DFT results

Calculations on a rutile TiO<sub>2</sub> supercell (16 formula units) with 1 Mg and 2 Sb substituting for Ti atoms (space group Cm, lowest-energy configuration sampled, fully relaxed at zero pressure, a ≤ b in the parent rutile frame) with PBEsol on r2SCAN+rVV10 geometries (remark: not checked against measurements; the rutile cell can't hold a distortion that may lower it; its symmetry isn't settled) yield an a-axis Born effective charge averaged over the Ti atoms of 5.90 e, a bb component of the Born effective charge tensor averaged over Ti sites of 5.90 e, a mean Ti Born charge Z* parallel to the c axis of 7.39 e, an a-axis Born effective charge averaged over the Sb atoms of 5.70 e, a bb component of the Born effective charge tensor averaged over Sb sites of 5.70 e and a mean Sb Born charge Z* parallel to the c axis of 5.32 e.

With PBEsol on r2SCAN+rVV10 geometries, we obtain for La/Sc co-doped CaTiO<sub>3</sub> perovskite (4 La replacing Ca and 4 Sc replacing Ti per 8 f.u.) (one SQS supercell relaxed to zero stress, P1 symmetry, pseudocubic a ≤ b ≤ c) (remark: not checked against measurements) an a-axis Born effective charge averaged over the Ti atoms of 6.07 e, a bb component of the Born effective charge tensor averaged over Ti sites of 5.89 e, a mean Ti Born charge Z* parallel to the c axis of 5.99 e, an a-axis Born effective charge averaged over the Sc atoms of 4.31 e, a bb component of the Born effective charge tensor averaged over Sc sites of 4.33 e and a mean Sc Born charge Z* parallel to the c axis of 4.49 e.

With PBEsol on r2SCAN+rVV10 geometries, we obtain for Bi/Sc co-doped CaTiO<sub>3</sub> perovskite (4 Bi replacing Ca and 4 Sc replacing Ti per 8 f.u.) (one SQS supercell, zero stress, Cc symmetry, a<sub>pc</sub> ≤ b<sub>pc</sub> ≤ c<sub>pc</sub>) (remark: not checked against measurements) an a-axis Born effective charge averaged over the Ti atoms of 5.72 e, a bb component of the Born effective charge tensor averaged over Ti sites of 5.72 e, a mean Ti Born charge Z* parallel to the c axis of 5.77 e, an a-axis Born effective charge averaged over the Sc atoms of 4.25 e, a bb component of the Born effective charge tensor averaged over Sc sites of 4.25 e and a mean Sc Born charge Z* parallel to the c axis of 4.16 e.